| Compound | Case | Method | Remark | Result |
|---|---|---|---|---|
| low-density a-InGaZnO₄ model with ρ = 5.24 g·cm⁻³ | O atom (bonded to 3 In and 1 Zn at 1.98 to 2.23 Å), quenched sample no. 1, free of defects | r2SCAN | such values missed their lab check; a learned potential made the glass | electric quadrupole coupling constant C_Q of the O-17 nucleus -2.34 MHz; η_Q 0.61 |
| amorphous In-Ga-Zn oxide (In:Ga:Zn = 4:1:1) | O atom (bonded to 3 In and 1 Ga; 3.41 Å from the defect) at interstitial H (charge -1; as H on metal; nearest metals In at 1.8 Å, In at 2.0 Å, In at 2.4 Å, In at 3.2 Å and In at 3.6 Å) | HSE06 on r²SCAN geometries | such values missed their lab check; a learned potential made the glass; the structure isn't a minimum in HSE06; usually not the lowest form at this charge; includes a lasting rearrangement of the glass | electric quadrupole coupling constant C_Q of the O-17 nucleus 1.94 MHz |
| amorphous In-Ga-Zn-O (In:Ga:Zn = 5:1:3) | O atom (bonded to 2 In and 2 Zn at 2.02 to 2.13 Å), quenched sample no. 3, free of defects | LAK on r²SCAN geometries | such values missed their lab check; a learned potential made the glass | electric quadrupole coupling constant C_Q of the O-17 nucleus -2.32 MHz |
| indium gallium oxide (amorphous, 1 In per 2 Ga) | O atom (bonded to 1 In and 3 Ga; 3.93 Å from the defect) at interstitial H (charge +1; as a hydroxyl; nearest metals Ga at 2.5 Å, Ga at 2.6 Å, In at 2.7 Å, Ga at 2.7 Å and In at 2.9 Å) | LAK on r²SCAN geometries | such values missed their lab check; a learned potential made the glass; includes a lasting rearrangement of the glass | electric quadrupole coupling constant C_Q of the O-17 nucleus 3.38 MHz |
| amorphous In-Ga oxide (In:Ga = 1:1) | O atom (neighbours Ga at 1.82 Å (which has 4 O), In at 2.11 Å (6 O), In at 2.14 Å (5 O); 3.94 Å from the defect) at interstitial H (charge -1; as H on metal; nearest metals In at 1.8 Å, Ga at 2.3 Å, Ga at 2.9 Å, In at 3.0 Å and Ga at 3.2 Å) | HSE06 on r²SCAN geometries | such values missed their lab check; a learned potential made the glass; usually not the lowest form at this charge | electric quadrupole coupling constant C_Q of the O-17 nucleus 4.62 MHz; η_Q 0.00 |
| gallium zinc oxide (amorphous, 1 Ga per 5 Zn) | O atom (bonded to 4 Zn; 2.89 Å from the defect) at an O vacancy holding one H (charge -1; as H on metal; the missing O was bonded to 4 Zn; nearest metals Zn at 1.7 Å, Zn at 2.1 Å, Zn at 2.2 Å, Zn at 2.7 Å and Ga at 3.1 Å) | HSE06 on r²SCAN geometries | such values missed their lab check; a learned potential made the glass; it may ionize in a larger cell; metals trap two of the electrons, and in HSE06 such forms are almost never as stable as charge +1 | electric quadrupole coupling constant C_Q of the O-17 nucleus 2.75 MHz |
| amorphous In-Ga-Zn oxide (In:Ga:Zn = 2:1:2) | O atom (bonded to 2 In and 1 Ga; to 3 In and 1 Ga without the defect; 2.61 Å from the defect) at an O vacancy holding one H (charge -1; as H on metal; the missing O was bonded to 3 In and 1 Ga; nearest metals Ga at 1.6 Å, In at 2.2 Å, In at 2.4 Å, In at 2.5 Å and Ga at 3.4 Å) | r2SCAN | such values missed their lab check; a learned potential made the glass; it may ionize in a larger cell; metals trap two of the electrons, and in HSE06 such forms are almost never as stable as charge +1; includes a lasting rearrangement of the glass; the sign means little, as η is near 1 | electric quadrupole coupling constant C_Q of the O-17 nucleus 5.21 MHz; η_Q 0.98 |
| amorphous In-Ga-Zn-O (In:Ga:Zn = 3:2:1) | O atom (bonded to 1 In, 1 Ga and 2 Zn; to 1 In, 1 Ga and 1 Zn without the defect; 2.77 Å from the defect) at interstitial H (charge -1; as a hydroxyl; nearest metals Zn at 2.3 Å, Ga at 2.5 Å, In at 2.7 Å, In at 2.7 Å and In at 2.7 Å) | HSE06 on r²SCAN geometries | such values missed their lab check; a learned potential made the glass; it may ionize in a larger cell; metals trap two of the electrons, and in HSE06 such forms are almost never as stable as charge +1; includes a lasting rearrangement of the glass | electric quadrupole coupling constant C_Q of the O-17 nucleus 3.04 MHz |
| indium zinc oxide (amorphous, 1 In per 3 Zn) | O atom (bonded to 1 In and 3 Zn at 1.91 to 2.24 Å), quenched sample no. 4, free of defects | r2SCAN | such values missed their lab check; a learned potential made the glass; the sign means little, as η is near 1 | electric quadrupole coupling constant C_Q of the O-17 nucleus -2.17 MHz; η_Q 0.93 |
| amorphous In-Ga-Zn-O (In:Ga:Zn = 5:1:6) | O atom (bonded to 1 In and 3 Zn; 3.04 Å from the defect) at an O vacancy holding two H (charge +2; as one H on metal and a hydroxyl; the missing O was bonded to 1 In, 1 Ga and 1 Zn; nearest metals Zn at 1.7 Å, Ga at 2.0 Å, In at 2.8 Å, Zn at 3.3 Å and Zn at 3.3 Å) | LAK on r²SCAN geometries | such values missed their lab check; a learned potential made the glass | electric quadrupole coupling constant C_Q of the O-17 nucleus 1.19 MHz |
| amorphous In-Ga-Zn oxide (In:Ga:Zn = 1:1:2) | O atom (neighbours Ga at 1.92 Å (which has 5 O), Zn at 2.04 Å (4 O), Zn at 2.14 Å (4 O), In at 2.19 Å (6 O); 2.29 Å from the defect) at an O vacancy holding one H (charge +1; as H on metal; the missing O was bonded to 1 In, 1 Ga and 2 Zn; nearest metals Zn at 1.6 Å, In at 2.0 Å, Ga at 2.5 Å, Zn at 3.1 Å and Zn at 3.3 Å) | r2SCAN | such values missed their lab check; a learned potential made the glass; includes a lasting rearrangement of the glass | electric quadrupole coupling constant C_Q of the O-17 nucleus -1.87 MHz; η_Q 0.27 |
| amorphous In-Ga-Zn-O (In:Ga:Zn = 1:3:2) | O atom (bonded to 2 In and 1 Ga; 3.90 Å from the defect) at interstitial H (charge +1; as a hydroxyl; nearest metals Zn at 2.4 Å, Zn at 2.5 Å, In at 2.6 Å, Zn at 2.7 Å and Zn at 3.0 Å) | LAK on r²SCAN geometries | such values missed their lab check; a learned potential made the glass | electric quadrupole coupling constant C_Q of the O-17 nucleus 4.53 MHz |
| non-crystalline In₂O₃ | O atom (bonded to 4 In at 2.10 to 2.22 Å), quenched sample no. 2, free of defects | LAK on r²SCAN geometries | such values missed their lab check; a learned potential made the glass | electric quadrupole coupling constant C_Q of the O-17 nucleus -0.76 MHz |
| amorphous In-Ga-Zn-O (In:Ga:Zn = 1:1:4) | O atom (bonded to 4 Zn; 3.61 Å from the defect) (the higher in coupling of 2 such) at interstitial H (charge +1; as a hydroxyl; nearest metals Zn at 2.3 Å, Zn at 2.4 Å, Zn at 2.4 Å, Zn at 2.6 Å and Zn at 2.7 Å) | HSE06 on r²SCAN geometries | such values missed their lab check; a learned potential made the glass; includes a lasting rearrangement of the glass | electric quadrupole coupling constant C_Q of the O-17 nucleus 2.22 MHz |
| indium gallium oxide (amorphous, 3 In per 1 Ga) | O atom (bonded to 2 In and 1 Ga; 2.69 Å from the defect) at an O vacancy holding one H (charge +1; as H on metal; the missing O was bonded to 3 In and 1 Ga; nearest metals In at 2.1 Å, In at 2.4 Å, In at 2.5 Å, Ga at 3.2 Å and Ga at 3.4 Å) | HSE06 on r²SCAN geometries | such values missed their lab check; a learned potential made the glass; includes a lasting rearrangement of the glass | electric quadrupole coupling constant C_Q of the O-17 nucleus 5.96 MHz |
| amorphous In-Ga-Zn-O (In:Ga:Zn = 2:1:3) | O atom (bonded to 1 In and 3 Zn; 2.91 Å from the defect) at interstitial H (charge -1; as H on metal; nearest metals Ga at 1.7 Å, Zn at 2.0 Å, Zn at 2.4 Å, Zn at 2.8 Å and Zn at 3.2 Å) | LAK on r²SCAN geometries | such values missed their lab check; a learned potential made the glass; usually not the lowest form at this charge; the sign means little, as η is near 1 | electric quadrupole coupling constant C_Q of the O-17 nucleus -2.31 MHz |
| amorphous In-Ga-Zn-O (In:Ga:Zn = 4:2:3) | O atom (bonded to 2 In and 1 Ga; 2.85 Å from the defect) at an O vacancy holding one H (charge +1; as H on metal; the missing O was bonded to 2 In and 1 Ga; nearest metals Ga at 1.6 Å, In at 2.1 Å, In at 2.9 Å, In at 3.1 Å and Ga at 3.2 Å) | LAK on r²SCAN geometries | such values missed their lab check; a learned potential made the glass | electric quadrupole coupling constant C_Q of the O-17 nucleus 3.96 MHz |
| amorphous In-Ga-Zn-O (In:Ga:Zn = 2:1:1) | O atom (bonded to 1 In, 1 Ga and 2 Zn; 3.69 Å from the defect) at interstitial H (charge +1; as a hydroxyl; nearest metals Ga at 2.5 Å, Zn at 2.6 Å, In at 2.7 Å, Zn at 2.8 Å and In at 3.0 Å) | r2SCAN | such values missed their lab check; a learned potential made the glass; includes a lasting rearrangement of the glass | electric quadrupole coupling constant C_Q of the O-17 nucleus 3.93 MHz; η_Q 0.60 |
| amorphous In-Ga-Zn-O (In:Ga:Zn = 2:2:1) | O atom (bonded to 2 In, 1 Ga and 1 Zn at 1.88 to 2.35 Å), quenched sample no. 2, free of defects | LAK on r²SCAN geometries | such values missed their lab check; a learned potential made the glass | electric quadrupole coupling constant C_Q of the O-17 nucleus 2.64 MHz |
| amorphous In-Zn oxide (In:Zn = 2:1) | O atom (bonded to 1 In and 3 Zn at 1.91 to 2.22 Å), defect-free, quenched sample 1 | r²SCAN with semicore states | such values missed their lab check; a learned potential made the glass | electric quadrupole coupling constant C_Q of the O-17 nucleus 2.88 MHz |
| amorphous In-Ga-Zn oxide (In:Ga:Zn = 1:4:1) | O atom (bonded to 1 Ga and 3 Zn; 3.55 Å from the defect) at an O vacancy holding one H (charge +1; as H on metal; the missing O was bonded to 3 Ga; nearest metals Ga at 1.8 Å, Ga at 2.0 Å, Ga at 2.2 Å, Ga at 3.1 Å and Zn at 3.1 Å) | LAK on r²SCAN geometries | such values missed their lab check; a learned potential made the glass | electric quadrupole coupling constant C_Q of the O-17 nucleus 2.57 MHz |
| amorphous Ga-Zn oxide (Ga:Zn = 1:2) | O atom (bonded to 1 Ga and 3 Zn at 1.83 to 2.13 Å), defect-free, quenched sample 2 | LAK on r²SCAN geometries | such values missed their lab check; a learned potential made the glass | electric quadrupole coupling constant C_Q of the O-17 nucleus 3.53 MHz |
| amorphous In-Ga-Zn oxide (In:Ga:Zn = 2:3:1) | O atom (bonded to 4 In; 2.81 Å from the defect) at an O vacancy holding two H (charge +2; as one H on metal and a hydroxyl; the missing O was bonded to 2 In, 1 Ga and 1 Zn; nearest metals Ga at 1.8 Å, In at 2.2 Å, Zn at 2.5 Å, In at 2.5 Å and In at 3.6 Å) | LAK on r²SCAN geometries | such values missed their lab check; a learned potential made the glass | electric quadrupole coupling constant C_Q of the O-17 nucleus 2.91 MHz |
| amorphous In-Ga-Zn-O (In:Ga:Zn = 1:2:1) | O atom (bonded to 1 In and 2 Ga; 3.87 Å from the defect) at interstitial H (charge +1; as a hydroxyl; nearest metals Zn at 2.4 Å, In at 2.6 Å, In at 2.6 Å, Ga at 2.9 Å and Ga at 3.0 Å) | r2SCAN | such values missed their lab check; a learned potential made the glass | electric quadrupole coupling constant C_Q of the O-17 nucleus 5.26 MHz; η_Q 0.39 |
| indium zinc oxide (amorphous, 1 In per 2 Zn) | O atom (bonded to 1 In and 3 Zn; 3.92 Å from the defect) at interstitial H (charge +1; as a hydroxyl; nearest metals Zn at 2.4 Å, Zn at 2.6 Å, Zn at 2.6 Å, Zn at 2.6 Å and Zn at 2.7 Å) | HSE06 on r²SCAN geometries | such values missed their lab check; a learned potential made the glass; the structure isn't a minimum in HSE06 | electric quadrupole coupling constant C_Q of the O-17 nucleus 3.18 MHz |
| amorphous Ga2O3 | O atom (bonded to 3 Ga; 2.30 Å from the defect) at an O vacancy holding one H (charge -1; as H on metal; the missing O was bonded to 3 Ga; nearest metals Ga at 1.8 Å, Ga at 1.9 Å, Ga at 2.4 Å, Ga at 3.3 Å and Ga at 3.6 Å) | HSE06 on r²SCAN geometries | such values missed their lab check; a learned potential made the glass; metals trap two of the electrons, and in HSE06 such forms are almost never as stable as charge +1 | electric quadrupole coupling constant C_Q of the O-17 nucleus 6.25 MHz |
| amorphous In-Ga-Zn-O (In:Ga:Zn = 3:1:2) | O atom (bonded to 1 In, 1 Ga and 1 Zn; 3.70 Å from the defect) at an O vacancy holding one H (charge -1; as H on metal; the missing O was bonded to 4 In; nearest metals In at 1.9 Å, In at 2.0 Å, In at 2.3 Å, In at 2.3 Å and Ga at 3.5 Å) | r2SCAN | such values missed their lab check; a learned potential made the glass; metals trap two of the electrons, and in HSE06 such forms are almost never as stable as charge +1 | electric quadrupole coupling constant C_Q of the O-17 nucleus 3.82 MHz; η_Q 0.71 |
| amorphous In-Ga-Zn-O (In:Ga:Zn = 1:3:6) | O atom (bonded to 2 Ga; 3.77 Å from the defect) at an O vacancy holding one H (charge +1; as H on metal; the missing O was bonded to 2 Ga and 1 Zn; nearest metals Ga at 1.8 Å, Zn at 2.3 Å, Ga at 2.3 Å, Zn at 3.1 Å and Ga at 3.1 Å) | HSE06 on r²SCAN geometries | such values missed their lab check; a learned potential made the glass; the sign means little, as η is near 1 | electric quadrupole coupling constant C_Q of the O-17 nucleus -5.44 MHz |
| amorphous Ga-Zn oxide (Ga:Zn = 5:1) | O atom (bonded to 2 Ga and 1 Zn; 2.64 Å from the defect) at interstitial H (charge -1; as H on metal; nearest metals Ga at 1.6 Å, Ga at 2.4 Å, Ga at 2.9 Å, Ga at 3.0 Å and Zn at 3.1 Å) | r2SCAN | such values missed their lab check; a learned potential made the glass; usually not the lowest form at this charge | electric quadrupole coupling constant C_Q of the O-17 nucleus 5.25 MHz; η_Q 0.18 |